Calculated properties

Calculations on the reaction O-H* + SiMe2(tBu)(NMe2) → O-SiMe2(tBu)* + HNMe2 (SiMe2(tBu)(NMe2) = (tert-butyl)(dimethylamino)dimethylsilane) on methylated amorphous SiO2 (a model of SiOCH), with 2.8 Si-CH3 and 1.4 OH per nm² (1.45 nm² cell, gas at 10 Pa) with transition-state theory on HSE06-D3(BJ)//r2SCAN+rVV10 (remark: not checked against measurements; one patch of a glass that a learned potential made; the slab may have a lower form) yield a log10 k in s⁻¹ for the product desorption step at 250 °C of 12.8.